Within r²SCAN, interstitial carbon in the asymmetric (2 3̄ 5)/(1̄ 0 1̄) boundary with 104° misorientation in MnP-structured NiSi (number 104 of 147 candidate sites, most stable first, ranked by a machine-learned force field, solute areal density 0.79 nm⁻²) (remark: not checked against measurements; may depend on the cell's size) is found to have an E(segregated) − E(most stable site in bulk NiSi) of 0.01 eV.